Co on the Rh site in potassium rhodium telluride (KRhTe<sub>2</sub>) (P-3m1) (1/9 substitution) was studied in HISS, where its computed widest gap near the Fermi level equals 1.148 eV and its computed gap between filled and empty levels equals 1.148 eV.
Within RS-DDH, Sb substituting for Bi (site 2 of 2) in SrBi2HfO6 (R3) (1 in 6) is found to have a computed widest gap near the Fermi level of 4.430 eV and a computed gap between filled and empty levels of 4.430 eV.
Cs substituting for Ra in RaSrHfSnO6 (F-43m) (1 in 4) was studied in PBEsol, where its computed widest gap near the Fermi level equals 3.833 eV and its computed gap between filled and empty levels equals 0.000 eV.
Mo on the Ta site in wolframite-type scandium orthotantalate (1/4 substitution) was studied in DD-RSH-CAM (remark: doubtful), where its computed widest gap near the Fermi level equals 3.320 eV.